Calculated properties

crystal, symmetry, case, functional, work function [eV]
ZnIn, P63/mmc, (21-30) surface, r2SCAN+rVV10, 4.20